Computed values

Calculations on Hᵢ-Ca(Y) in cubic Y₂O₃ (charge 0, C1 symmetry) with r2SCAN yield a bond length H-O (at the defect) of 0.982 Å, a distance H···O (to the nearest acceptor that the defect's H faces) of 2.004 Å and a net spin moment of 0 μB. Calculations on the point defect Hᵢ in Cu₂O (Pn3̄m) (charge +1, Cs symmetry) with HSE06 at r2SCAN's lattice (remark: the structure may be metastable in r2SCAN) yield a bond length H-O (at the defect) of 0.971 Å and a distance H···O (to the nearest acceptor that the defect's H faces) of 2.425 Å. With r2SCAN, we obtain for the point defect Hᵢ in α-quartz GeO₂ (charge +1, C1 symmetry) a bond length H-O (at the defect) of 0.994 Å, a distance H···O (to the nearest acceptor that the defect's H faces) of 1.999 Å and a net spin moment of 0 μB. Calculations on Hᵢ-v(Ti) in tetragonal SrTiO₃ (I4/mcm) (charge -3, C1 but nearly Cs symmetry) with PBEsol at r2SCAN's lattice (remark: the perfect host has unstable modes in r2SCAN) yield a bond length H-O (at the defect) of 0.987 Å and a distance H···O (to the nearest acceptor that the defect's H faces) of 2.153 Å.